Simulation summary

Within SevenNet-0 (machine-learned potential), Nb3WO8 (Cmmm) (remark: doubtful: it relaxed to a cell whose proportions differ from the given one's by over 8%; without LO-TO splitting) is found to have an ω_max(Γ) of 587 cm⁻¹.
hexagonal tungsten sulfoselenide (P-6m2) (-2.4% isotropic strain within the (0001) plane) was studied in GFN1-xTB (tight binding), where its atomic volume equals 17 Å3/atom.